La3Ru2Sn3 (space group C2/m), nitrogen in an interstitial position (N_i)
functional: r²SCAN
E_bind (single N interstitial): 0.75 eV
volume change on inserting one N atom: 5.4 Å3
change in the cell's net magnetic moment due to a single nitrogen interstitial: 0.00 μ_B

LaTh3Al8 (space group P6/mmm), nitrogen in an interstitial position (N_i)
functional: r²SCAN
E_bind (single N interstitial): 1.49 eV
volume change on inserting one N atom: -1.9 Å3
change in the cell's net magnetic moment due to a single nitrogen interstitial: 0.00 μ_B

HfZr2Ni2 (space group C2/m), nitrogen in an interstitial position (N_i)
functional: r²SCAN
E_bind (single N interstitial): 4.34 eV
volume change on inserting one N atom: 0.0 Å3
change in the cell's net magnetic moment due to a single nitrogen interstitial: 0.00 μ_B

Ca48HfAl17 (space group P-1), nitrogen in an interstitial position (N_i)
functional: r²SCAN
E_bind (single N interstitial): 4.00 eV
volume change on inserting one N atom: -7.4 Å3
change in the cell's net magnetic moment due to a single nitrogen interstitial: 3.8 μ_B